Calculated properties

Q: What does rev-vdW-DF2 give for the band of the Si-H stretch of SiH bonded to Ge and two Si (one mode per cell) at the reacting site after the step Si2H6(g) → Si2H5* + H* (at the two atoms of one dimer (bare Si and bare Ge)) on H/Si(001)-(2×1) (fully covered apart from the reacting sites) (cell area 2.4 nm²) (remark: the product may have lower forms)?
A: The harmonic vibrational frequency is 2078 cm^-1.

Task: estimate the HSE06 at r2SCAN's lattice result for interstitial Li complexed with Al substituting for Si in low quartz (silica) (charge 0, C2 symmetry, local vibrational mode: the only one, mostly of atoms other than the defect's Al, in a phonon gap) (remark: its lab check passed, but had no case like this).
Answer: harmonic frequency 1027 cm^-1

Q: What does DFT-r2SCAN give for Ba on Hf's site next to interstitial H in monoclinic HfO2 in P21/c (charge -3, C1 symmetry, local vibrational mode: the 2nd highest of 3) (remark: may depend on the cell's size and k-points)?
A: The harmonic frequency is 1295 cm^-1 and the harmonic LVM frequency ω after D-for-H substitution at the defect is 938 cm^-1.

Q: What does DFT-PBEsol give for the band of the torsion of NH2 bonded to Ga (mixed with the Ga-N stretch of NH2 bonded to Ga; the 2nd highest in wavenumber of 4 such; 2 modes per cell) on (0001) surface of GaN with three quarters of the outermost gallium atoms bonded to NH2 and the remainder to NH3 (cell area 1.0 nm²) (remark: the slab has an unscreened polarization field)?
A: The intensity-weighted average harmonic wavenumber is 515 cm^-1.

Task: estimate the rev-vdW-DF2 result for the band of the N-H stretch of hydrogen-bonded NH2 bonded to two Si (the lower in wavenumber of 2 such; one mode per cell) at the reacting site before the step N-MoCl4* + NH3 → N-MoCl3(NH2)* + HCl (earlier: MoCl5 binds at N-H and loses Cl as HCl; one surface proton had also moved) on (0001) face of beta-Si3N4 carrying 6.0 NH2 sites and 6.0 NH sites per nm² (cell area 1.5 nm²) (remark: such values missed their lab check in r2SCAN+rVV10).
Answer: harmonic vibrational frequency 2759 cm^-1

Task: estimate the DFT-PBEsol result for the band of the Si-H stretch of SiH bonded to Ge (mixed with the Ge-H stretch of GeH bonded to three Ge; one mode per cell) at the reacting site after the step SiH3* → SiH* + H2(g) (at two bonded surface atoms (Ge-SiH3 and Ge-H)) on otherwise H-covered Ge(110) (1.4 nm² cell) (remark: the product may have lower forms).
Answer: harmonic vibrational frequency 1987 cm^-1

Q: What does DFT-r2SCAN give for interstitial H complexed with a Si vacancy in HfSiO4 (hafnium silicate) in I41/amd (charge -3, C1 but nearly Cs symmetry, local vibrational mode: the only one, mainly a stretch of O-H)?
A: The harmonic frequency is 3431 cm^-1, the harmonic LVM frequency ω after D-for-H substitution at the defect is 2500 cm^-1 and the harmonic wavenumber after ¹⁶O → ¹⁸O isotopic substitution of one oxygen atom 0.98 Å from the defect's hydrogen is 3420 cm^-1.

Task: estimate the DFT-PBEsol result for the band of the scissor of AsH2 bonded to Si (one mode per cell) at the reacting site after the step AsH3(g) → AsH2* + H* (at the two atoms of one dimer (bare Si and bare Si)) on clean Si0.5Ge0.5(001)-2×1 (cell area 2.5 nm²) (remark: the product may have lower forms).
Answer: harmonic vibrational frequency 926 cm^-1

Task: estimate the r2SCAN+rVV10 result for a gain peak (mostly the antisymmetric deformation of CH3 bonded to Si) in the infrared difference spectrum (after less before, reacting groups only, field normal to the surface, 20 cm-1 line width) of the step O-H* + SiMe3(NMe2) → O-SiMe3* + HNMe2 on hydroxyl-terminated bixbyite In2O3(111) with 3.4 bridging OH groups per square nanometer (cell area 1.8 nm²) (remark: such values missed their lab check in r2SCAN+rVV10; noisy force constants; the product may have lower forms).
Answer: harmonic vibrational frequency 1464 cm^-1

Task: estimate the ωB97X-D3(BJ) result for gaseous SiOCl⁻ (singlet, anion of: chlorooxosilicon).
Answer: harmonic normal-mode frequency no. 1 of 3 counted from the lowest 221 cm^-1, harmonic normal-mode frequency no. 2 of 3 counted from the lowest 345 cm^-1 and harmonic normal-mode frequency no. 3 of 3 counted from the lowest 1164 cm^-1

Q: What does RPBE at r2SCAN's lattice give for interstitial H next to interstitial H in anatase TiO2 in I41/amd (charge +2, C2h symmetry, local vibrational mode: the 2nd highest of 4, shared by the defect's H and H)?
A: The harmonic frequency is 3505 cm^-1.

Task: estimate the rev-vdW-DF2 result for the band of the antisymmetric stretch of H bonded to two Si (one mode per cell) at the reacting site after the step Si2H6(g) → Si2H5* + H* (at the two atoms of one dimer (bare Si and bare Si)) on clean Si0.75Ge0.25(001)-2×1 (cell area 2.4 nm²) (remark: the product may have lower forms).
Answer: harmonic vibrational frequency 1726 cm^-1

Task: estimate the HSE06 at r2SCAN's lattice result for interstitial H in rhombohedral lanthanum aluminate (charge +1, C1 symmetry, local vibrational mode: the 3rd highest of 3, a bend or wag of H across its bond to O).
Answer: harmonic frequency 1000 cm^-1

Q: What does DFT-r2SCAN give for interstitial H complexed with C substituting for O in β-gallium oxide (charge +3, at a 3-fold site of O, C1 but nearly Cs symmetry, local vibrational mode: the highest of 5, mainly a stretch of C-H)?
A: The harmonic frequency is 3060 cm^-1, the harmonic LVM frequency ω after D-for-H substitution at the defect is 2247 cm^-1 and the harmonic frequency with ¹³C substituted for ¹²C at the defect C atom is 3051 cm^-1.

Q: What does DFT-PBEsol give for the band of the skeletal bend at Mo bonded to five F and three Ru (mixed with the skeletal bend at Ru bonded to F and 9 Ru; Ru-F stretch of F bonded to Mo and Ru; 5 modes per cell) at the reacting site after the step MoF6 → MoF5* + F* on bare Ru(0001) (1.0 nm² cell) (remark: such values missed their lab check in r2SCAN+rVV10; the product may have lower forms)?
A: The intensity-weighted average harmonic wavenumber is 353 cm^-1.

Task: estimate the DFT-r2SCAN result for interstitial H complexed with Si substituting for Hf in HfZrO4 (HZO) in Pc (polar orthorhombic phase, Hf and Zr in alternate (001) planes, charge -1, C1 symmetry, local vibrational mode: the 3rd highest of 6, a bend or wag of H across its bond to Si).
Answer: harmonic frequency 950 cm^-1, harmonic wavenumber for ²⁸Si → ³⁰Si isotopic substitution at the Si atom of the defect 947 cm^-1 and harmonic wavenumber after ¹⁶O → ¹⁸O isotopic substitution of one oxygen atom 1.64 Å from the defect's silicon 935 cm^-1

Q: What does ωB97X-D3(BJ) give for gaseous AlF2Cl (name: chlorodifluoroaluminium)?
A: The harmonic normal-mode frequency no. 1 of 6 counted from the lowest is 185 cm^-1, the harmonic normal-mode frequency no. 2 of 6 counted from the lowest is 234 cm^-1, the harmonic normal-mode frequency no. 3 of 6 counted from the lowest is 265 cm^-1, the harmonic normal-mode frequency no. 4 of 6 counted from the lowest is 517 cm^-1, the harmonic normal-mode frequency no. 5 of 6 counted from the lowest is 831 cm^-1 and the harmonic normal-mode frequency no. 6 of 6 counted from the lowest is 946 cm^-1.